optB88-vdW//r2SCAN+rVV10 gives bis(ethylcyclopentadienyl)ruthenium adsorbed on a full inhibitor layer of methanesulfonic acid (bound by MeSO3H + NH2* → CH3SO3* + NH3; 3.4 per nm²), less one molecule per cell, on amorphous Si3N4 with 4.3 NH2 and 4.3 NH per 100 Å² of surface (cell footprint 1.16 nm²) (remark: not checked against measurements; one patch of a glass that a learned potential made; the slab has a lower form) a ΔE_ads for the molecularly adsorbed state (negative = stable) of -1.13 eV.

r2SCAN gives an O atom (bonded to 1 Ga and 2 Zn; to 1 Ga and 3 Zn without the defect; 2.82 Å from the defect) at interstitial H (charge -1; as H on metal; nearest metals Ga at 1.5 Å, Zn at 2.2 Å, Zn at 2.3 Å, Zn at 2.9 Å and Zn at 3.4 Å) in gallium zinc oxide (amorphous, 1 Ga per 2 Zn) (remark: not checked against measurements; a learned potential made the glass; usually not the lowest form at this charge; without the cell's charged background, about 0.2 eV higher per unit of positive charge; with the core hole its sign may differ) an O 1s binding energy shift without final-state effects, relative to the O average in the defect-free film of -0.17 eV and an initial-state contribution to the O 1s binding energy shift, referenced to the same atom with no defect present of -0.34 eV.

r2SCAN gives phosphorus substituting for silicon paired with interstitial oxygen (P_Si–O_i) in alpha-quartz silica (No. 154) (net charge -1 e) a net atomic charge from Bader analysis for one O atom 2.9 Å from the center of the defect of -1.60 e, a net atomic charge from Bader analysis for one O atom 3.0 Å from the center of the defect of -1.61 e, a net atomic charge from Bader analysis for one O atom 3.2 Å from the center of the defect of -1.61 e, a net atomic charge from Bader analysis for one O atom 3.3 Å from the center of the defect of -1.62 e, a net atomic charge from Bader analysis for one Si atom 3.5 Å from the center of the defect of 3.23 e and an average Bader charge of 2 Si atoms 3.6 Å from the defect center of 3.23 e.

PBE0-D3(BJ)//ωB97X-D3(BJ) gives electron-attachment-induced OH loss from gas-phase Y(OH)3 giving Y(OH)2⁻ (remark: not checked against measurements) a thermodynamic threshold (T = 0 K) of 4.44 eV.

HISS + transition-state theory with r2SCAN prefactors gives H_i in low-density a-InGaZnO4 (ρ = 4.75 g/cm³) (N = 168 atoms, sample 3) (remark: a learned potential made the glass; the activation energy is too high, to judge by measurements) a lg(D / cm² s⁻¹) at 100 °C, Fermi level at EC, with trapping at charge -1 of -25.6, a lg(D / cm² s⁻¹) at 200 °C, Fermi level at EC, with trapping at charge -1 of -20.6, a lg(D / cm² s⁻¹) at 300 °C, Fermi level at EC, with trapping at charge -1 of -17.3 and a lg(D / cm² s⁻¹) at 400 °C, Fermi level at EC, with trapping at charge -1 of -15.0.

r2SCAN predicts that silver substituting for gallium (AgGa) in β-gallium oxide (6-fold O-coordinated Ga site, mean distance 2.00 Å, total magnetic moment 0 μB for q = +2 and 1 μB for q = +1) (remark: one charge would lose its carrier to a band; the host also self-traps holes; from an extrapolated curve; such barriers missed their lab check, and real ones can be far lower) has a hole capture barrier from Marcus theory (initial charge state +1) of 0.24 eV.

PBEsol on rescaled r2SCAN geometries gives a freestanding 1.14-nm-thick (001)-oriented thin film of tantalum phosphide (No. 109) (Ta-terminated upper face, dissimilar lower face, 8 atomic layers) (remark: not checked against measurements) an energy ΔE above the bulk crystalline phase (T = 0 K) of 0.469 eV per atom and an effective surface energy γ_eff at 0 K (excess energy per nominal area) of 2.75 J/m².

rev-vdW-DF2 gives solid Hf(C8H11)2Cl2 (C8H11 has SMILES Cc1c[c-](C)cc1C) (molecular solid, space group: C2/c, formula units per primitive cell: 2, packing: hypothetical, from the Zr analog) (remark: this method missed its lab check on differences between like compounds; this functional's sublimation energies depend on the pseudopotentials) an electronic sublimation energy (no vibrational corrections) of 136.7 kJ mol⁻¹, an estimated sublimation enthalpy ΔH_sub at 298 K (static ΔE_sub − 2RT) of 131.8 kJ mol⁻¹, a static sublimation energy without molecular relaxation of 147.6 kJ mol⁻¹ and a ΔE_intra (crystal conformation → relaxed gas-phase conformation) of -10.9 kJ mol⁻¹.

CCSD(T)//ωB97X-D3(BJ) gives the gas-phase protolysis Al(CH3CH(CH3)O)(CH3)2 + HCl → Al(CH3CH(CH3)O)(CH3)Cl + CH4 (remark: the same calculation in ωB97M-V missed its lab check on activation energies) an activation enthalpy at 298 K relative to the separated reactants on the singlet surface of 12.8 kJ mol⁻¹.

LAK on r2SCAN geometries predicts that an O atom (bonded to 3 In and 1 Ga; 3.37 Å from the defect) at interstitial H (charge -1; as H on metal; nearest metals In at 1.8 Å, In at 2.0 Å, Ga at 2.8 Å, In at 3.0 Å and Ga at 3.7 Å) in indium gallium oxide (amorphous, 3 In per 1 Ga) (remark: such values missed their lab check; a learned potential made the glass; usually not the lowest form at this charge) has a ¹⁷O quadrupolar coupling constant C_Q of 2.36 MHz.

HSE06 on r2SCAN geometries predicts that boron replacing germanium at the Shockley partial of 30° character in germanium (No. 227) (Burgers vector 1/6⟨112⟩, line along ⟨110⟩, glide plane (111), core structure: glide set, with its core atoms paired along the line, one defect per 16.1 Å of line) (remark: not checked against measurements; an electronic state is unsure) has a lowest-formation-energy charge state in the dislocation core, EF at midgap of -1 e and a lowest-formation-energy charge state in the bulk crystal, EF at midgap of -1 e.

ωB97M-V//PBE0-D3(BJ) in PySCF gives the gas-phase reaction SnH3(NEt2) → SnH2 + HNEt2 (remark: not checked against measurements) a ΔH_298K for the reaction of 58.6 kJ mol⁻¹.

PBEsol + Boltzmann transport with a constant relaxation time gives Mg2Tl (No. 189) (geometry optimized at the r²SCAN level) (remark: the same calculation in r2SCAN missed its lab check on Hall coefficients for a constant mean free path; a component's sign depends on the scattering that is assumed) a low-field ordinary Hall constant at 295 K for a field applied along the a direction (positive if hole-like) of 0.867 ×10⁻¹⁰ m³/C, a low-field ordinary Hall coeff. (295 K, B ∥ c, n-type negative) of 0.066 ×10⁻¹⁰ m³/C and a directionally averaged low-field Hall coefficient R0 at T = 295 K of 0.600 ×10⁻¹⁰ m³/C.

dielectric-dependent range-separated hybrid r2SCAN predicts that vacancy–substitutional complex V_S–Cr_W in a freestanding 2H-WS2 sheet has a most positive thermodynamically stable charge of 1 e and a minimum stable charge state of -1 e.

HSE06 on r2SCAN geometries predicts that an extra Zn atom in hydrogenated amorphous silicon carbonitride (SiCN:H) with 39% H (Fermi level at mid-gap) (remark: not checked against measurements; the glass is a bond-switching model; no lower charge was tried) has an equilibrium charge state of 0.00 e.

LDA gives La-substituted Al0.75Sc0.25N in the zinc blende structure, with a La cation site fraction of 4.17% (fully relaxed, single Al34Sc12La2N48 SQS) (remark: the same calculation in HSE06 missed its lab check) a theoretical band gap (counting any defect levels) of 2.4 eV.